With r2SCAN+rVV10, we obtain for Cl4Cs (P21/c, No. 14) an electrons per atom (filled shells, Cs 5p) of 6.0, a band centre from the valence band top (filled shells, Cs 5p) of -6.07 eV, an electrons per atom (filled shells, Cl 3p) of 5.2 and a band centre from the valence band top (filled shells, Cl 3p) of -1.81 eV.

Calculations on Fe2GeLaP (I4mm, No. 107) with DFT (r2SCAN) yield an electrons per atom (filled shells, La 5d) of 2.3, a band centre from the Fermi level (filled shells, La 5d) of -2.89 eV, an electrons per atom (filled shells, La 4f) of 0.2, a band centre from the Fermi level (filled shells, La 4f) of -1.94 eV, an electrons per atom (filled shells, Fe 3d) of 6.8 and a band centre from the Fermi level (filled shells, Fe 3d) of -2.55 eV.

With DFT (r2SCAN), we obtain for LaNi8Y3 (R3m, No. 160) an electrons per atom (filled shells, Ni 3d) of 8.8 and a band centre from the Fermi level (filled shells, Ni 3d) of -1.89 eV.

With DFT (r2SCAN), we obtain for LaGaGe2 (P-3m1) an electrons per atom (filled shells, La 5d) of 2.1, a band centre from the Fermi level (filled shells, La 5d) of -2.56 eV, an electrons per atom (filled shells, La 4f) of 0.2, a band centre from the Fermi level (filled shells, La 4f) of -1.52 eV, an electrons per atom (filled shells, Ga 4s) of 1.1 and a band centre from the Fermi level (filled shells, Ga 4s) of -6.76 eV.

With DFT (r2SCAN), we obtain for BaP2W2 (I4/mmm, No. 139) an electrons per atom (filled shells, Ba 5p) of 6.0, a band centre from the Fermi level (filled shells, Ba 5p) of -14.32 eV, an electrons per atom (filled shells, W 5d) of 5.1, a band centre from the Fermi level (filled shells, W 5d) of -3.29 eV, an electrons per atom (filled shells, P 3p) of 4.0 and a band centre from the Fermi level (filled shells, P 3p) of -4.26 eV.

With r2SCAN+U, we obtain for AsGa2MnO8 (Cmmm, No. 65) an electrons per atom (filled shells, As 4s) of 0.7, a band centre from the Fermi level (filled shells, As 4s) of -9.48 eV, an electrons per atom (filled shells, As 4p) of 1.1, a band centre from the Fermi level (filled shells, As 4p) of -5.55 eV, an electrons per atom (filled shells, O 2p) of 4.9 and a band centre from the Fermi level (filled shells, O 2p) of -2.66 eV.

Calculations on Ac3O7Ta (Cmcm, No. 63) with DFT (r2SCAN) yield an electrons per atom (filled shells, Ac 6d) of 1.0, a band centre from the valence band top (filled shells, Ac 6d) of -2.07 eV, an electrons per atom (filled shells, Ac 5f) of 0.4, a band centre from the valence band top (filled shells, Ac 5f) of -1.43 eV, an electrons per atom (filled shells, Ta 5d) of 2.3 and a band centre from the valence band top (filled shells, Ta 5d) of -3.30 eV.

With r2SCAN+rVV10, we obtain for AmSe3Tl3 (P21/m, No. 11) an electrons per atom (filled shells, Se 4p) of 4.4 and a band centre from the Fermi level (filled shells, Se 4p) of -2.30 eV.

Calculations on LaMn2O12Sr3Ti2 (P1, No. 1) with r2SCAN+U yield an electrons per atom (filled shells, La 5d) of 1.1, a band centre from the valence band top (filled shells, La 5d) of -3.55 eV, an electrons per atom (filled shells, La 4f) of 0.2, a band centre from the valence band top (filled shells, La 4f) of -2.56 eV, an electrons per atom (filled shells, Mn 3d) of 4.8 and a band centre from the valence band top (filled shells, Mn 3d) of -4.27 eV.

With r2SCAN+rVV10, we obtain for C32H28Br2N8O2 (P-1, No. 2) an electrons per atom (filled shells, C 2p) of 2.8, a band centre from the valence band top (filled shells, C 2p) of -4.89 eV, an electrons per atom (filled shells, H 1s) of 0.6, a band centre from the valence band top (filled shells, H 1s) of -5.65 eV, an electrons per atom (filled shells, O 2p) of 4.5 and a band centre from the valence band top (filled shells, O 2p) of -4.45 eV.

With DFT (r2SCAN), we obtain for In3NbTi6 (P21/m, No. 11) an electrons per atom (filled shells, In 5p) of 2.6 and a band centre from the Fermi level (filled shells, In 5p) of -2.57 eV.

Calculations on Pd4PtV5 (P4/mmm, No. 123) with DFT (r2SCAN) yield an electrons per atom (filled shells, V 3d) of 3.8, a band centre from the Fermi level (filled shells, V 3d) of -1.68 eV, an electrons per atom (filled shells, Pd 4d) of 9.2, a band centre from the Fermi level (filled shells, Pd 4d) of -3.84 eV, an electrons per atom (filled shells, Pt 5d) of 8.8 and a band centre from the Fermi level (filled shells, Pt 5d) of -4.38 eV.